| crystal | case | theory | remark | result |
|---|---|---|---|---|
| bare Cu(111) surface | P atom (bonded to 4 Cu of the surface) of reacted PCl3 (split into P (on Cu) and 3 × Cl (on Cu)), adsorbed at a surface density of 1.14 × 10¹⁴ per cm² | PBEsol ΔSCF on r2SCAN+rVV10 geometries | its lab check passed, but had no case like this; other products may be lower | core-level P 2p3/2 binding energy (from the Fermi level, calibrated to one measured line) 128.07 eV |
| pristine W(110) | reaction Mo(NMe2)4 → Mo(NMe2)3* + NMe2* (Mo(NMe2)4 = tetrakis(dimethylamido)molybdenum) at a full inhibitor layer of aniline (bound by aniline → C6H6N* + ½ H2; 2.0 per nm²), less one molecule per cell,, 1.48 nm² slab cell, gas phase at 10 Pa | transition-state theory on rev-vdW-DF2//r2SCAN+rVV10 | not checked against measurements; with estimated vibrations | log10 of the net rate per site in s⁻¹, ignoring competing reactions (150 °C) 4.2; log10 of the net rate per site in s⁻¹, ignoring competing reactions (250 °C) 4.1; log10 of the net rate per site in s⁻¹, ignoring competing reactions (350 °C) 4.1 |
| reaction GeH₃Cl(g) + e⁻ → GeH₃⁻(g) + Cl(g) | - | PBE0-D3(BJ)//ωB97X-D3(BJ) | not checked against measurements | thermochemical threshold energy at 0 K 2.49 eV |
| gaseous [IrCl(cod)]2 | cod: 1,5-cyclooctadiene | ωB97M-V//PBE0-D3(BJ) | - | ground-state spin multiplicity 1 |
| amorphous Ga-Zn oxide (Ga:Zn = 1:1) | O atom (bonded to 3 Ga; 2.38 Å from the defect) (the higher in coupling of 2 such) at interstitial H (charge -1; as a hydroxyl; nearest metals Ga at 2.4 Å, Zn at 2.4 Å, Ga at 2.7 Å, Ga at 2.8 Å and Ga at 2.8 Å) | DFT (r2SCAN) | such values missed their lab check; a learned potential made the glass; metals trap two of the electrons, and in HSE06 such forms are almost never as stable as charge +1; includes a lasting rearrangement of the glass | quadrupole coupling C_Q of ¹⁷O 5.77 MHz; field-gradient asymmetry η 0.49 |
| the reaction CH2CH* → CH2C* + H* on Mo/Si-terminated tetragonal MoSi2(110) | - | harmonic transition-state theory on r2SCAN+rVV10//rev-vdW-DF2 | the same calculation in rev-vdW-DF2 missed its lab check on barriers | log10 of the forward rate constant in s⁻¹ (200 °C) 9.2; log10 of the forward rate constant in s⁻¹ (300 °C) 9.9; log10 of the forward rate constant in s⁻¹ (400 °C) 10.4; log10 of the backward rate constant in s⁻¹ (300 °C, per site at unit coverages) 5.5 |
| isolated Br⁰–Ba⁰ atom pair | best candidate found for the electronic ground state | scalar-relativistic r2SCAN | - | highest occupied orbital energy (0.7 Å apart) -3.10 eV; highest occupied orbital energy (0.8 Å apart) -2.53 eV; highest occupied orbital energy (0.9 Å apart) -2.29 eV; highest occupied orbital energy (1 Å apart) -1.93 eV; highest occupied orbital energy (1.1 Å apart) -2.24 eV; highest occupied orbital energy (1.2 Å apart) -2.76 eV |
| imidazole adsorbed on bare TiN(100) | coverage 0.86 per nm², intact | rev-vdW-DF2 | - | shortest bond from adsorbate N to surface Ti 2.26 Å |
| B segregated to the coincidence interface between Rh(111) and TiN(001) | 1 solute per 1.00 nm², 16:11 surface unit cell match, twist angle 4.3°, TiN strain 2.4% and -0.8% | DFT (r2SCAN) | not checked against measurements; an idealized interface, with no sites tried inside the TiN | segregation energy from an interstitial site in bulk Rh (negative if bound) (most stable site) -1.05 eV |
| a-In–Ga–Zn–O with cation ratio In:Ga:Zn = 2:1:2 | O vacancy holding one H (charge 0; as H on metal; the missing O was bonded to 1 In, 1 Ga and 1 Zn; nearest metals Ga at 1.8 Å, Zn at 1.9 Å, In at 2.7 Å, Zn at 3.0 Å and Zn at 3.3 Å) | hybrid DFT (HSE06) | not checked against measurements; a learned potential made the glass; it may ionize in a larger cell | energy relative to the mean of the two neighbouring charge states (positive if this form is never stable) 0.63 eV |
| amorphous SiO₂ surface with an OH density of 4.1 nm⁻² | RuO4 adsorbed on a full inhibitor layer of pivalic acid (bound by tBuCOOH + OH* → C5H9O2* + H2O; 2.8 per nm²), less one molecule per cell,, slab cell with a surface area of 1.45 nm² | r2SCAN+rVV10 | not checked against measurements; one patch of a glass that a learned potential made; the slab has a lower form | molecular adsorption energy (negative if bound) -0.56 eV |
| Me2NH on bare Ti(0001) | molecular adsorption, coverage 0.84 nm⁻² | rev-vdW-DF2 | the program warned about an electronic state | shortest bond from adsorbate N to surface Ti 2.23 Å |
| gas-phase dissociation SnMe3(SiCl3) → SnMe3 + SiCl3 | - | PBE0-D3(BJ)//ωB97X-D3(BJ) | not checked against measurements | bond dissociation energy at 0 K 2.96 eV |
| pristine Pt(111) | one impact of a neutral 14.3 eV Xe atom, incident axis tilted 45° from the surface normal, two top-layer Pt atoms 1.37 and 0.74 Å off axis, slab T = 0 K, depth from the top host atom (+ below, − above) | r2SCAN molecular dynamics | one trajectory, not a mean | gain in potential energy (at 1.3 fs) -0.06 eV; gain in potential energy (at 16.5 fs) -0.10 eV; gain in potential energy (at 30.6 fs) -0.11 eV; gain in potential energy (at 44.8 fs) -0.01 eV; gain in potential energy (at 59 fs) 0.37 eV; gain in potential energy (at 73.7 fs) 2.73 eV |
| diamond cubic Si | Kᵢ, net charge +1 per defect, number density 1 x 10^20/cm^3, scattering by free charge carriers excluded | PBEsol (partly with r2SCAN force constants) + T-matrix and Boltzmann transport | the same calculation in r2SCAN missed its lab check on dopants that give free carriers | lattice thermal conductivity at 200 K 118 W/(m K); lattice thermal conductivity at 400 K 57.8 W/(m K); lattice thermal conductivity at 600 K 39.4 W/(m K) |
| gaseous Zn(NHMe) | name: (methylamido)zinc | ωB97M-V//ωB97X-D3(BJ) | spin-contaminated | Zn 4s share of the orbital emptied by vertical ionization 69 %; N 2p share of the orbital emptied by vertical ionization 12 %; N 2s share of the orbital emptied by vertical ionization 4 %; share of the orbital emptied by vertical ionization that lies outside the free atoms' occupied shells 12 %; root-mean-square radius of the orbital emptied by vertical ionization 1.7 Å |